{"compound": "ZrSi2", "space_group": "Cmcm", "system": "He migration by the interstitial mechanism", "method": "r2SCAN meta-GGA", "remark": "not checked against measurements; reaching this path from the most stable site may cost more", "diffusion barrier along [001] without ZPE correction [eV]": 1.18, "migration energy Em along [001] including zero-point energy [eV]": 1.13}
{"compound": "MoP", "space_group": "No. 187", "system": "Cl hopping between interstitial positions, along the migration path, Cl displaces a host P atom and occupies its site", "method": "PBEsol on rescaled r2SCAN geometries", "remark": "not checked against measurements; the small cell strains the saddle, raising its energy; reaching this path from the most stable site may cost more", "diffusion barrier along [001] without ZPE correction [eV]": 2.55, "diffusion barrier along [001] with r2SCAN zero-point correction [eV]": 2.52}
{"compound": "Mo2C", "space_group": "No. 60", "system": "N hopping between interstitial positions, host C pushed off its site and replaced by N in the relaxed initial state", "method": "RPBE on rescaled r2SCAN geometries", "remark": "not checked against measurements; the lowest interstitial has a host atom off its site, which may take a high barrier to reach; in the undisturbed crystal it would dissolve less, bind to vacancies more strongly and perhaps move faster; reaching this path from the most stable site may cost more", "diffusion barrier along [001] without ZPE correction [eV]": 1.49, "diffusion barrier along [001] with r2SCAN zero-point correction [eV]": 1.47}